Crystal, Space group, Method, Remark, Formation energy from the elements [eV per atom]
CaCs2ICl3, #71, PET-MAD-S 1.6 (machine-learned potential), -, -2.33
Mo3V, Cmcm, HSE06, doubtful: it includes the strain energy of another functional's geometry, -0.10
Hg3STe2, #44, rev-vdW-DF2, -, -0.18
AgCuAl2Te4 (silver copper aluminum telluride), #121, optB88-vdW, -, -0.35
LaGaSi (lanthanum gallium silicide), #12, HSE06, -, -0.65
Y6ZnHg3In2, I4mm, r2SCAN, -, -0.58
KCl3 (potassium trichloride), #166, PBEsol, -, -1.07
K5RbAu4BrCl, Imm2, PBEsol, -, -0.69
SrAuO2, C2/m, r2SCAN, -, -1.72
Ti3NbSi8 (titanium niobium silicide), #8, MACE-MPA-0 (machine-learned potential), -, -0.55
NaLaTi2O6 (sodium lanthanum titanate), #146, rev-vdW-DF2, -, -3.27
CuSiPS, R3m, AM05, doubtful: it includes the strain energy of another functional's geometry, -0.31